Calculations on Cs4CdZnPb2 (C2/m) with r²SCAN yield a b-axis hole effective mass of 0.79 m₀, a hole effective mass mh* at 7° from [001] of 2.1 m₀ and a hole effective mass mh* at 7° from the (100) normal of 2.2 m₀.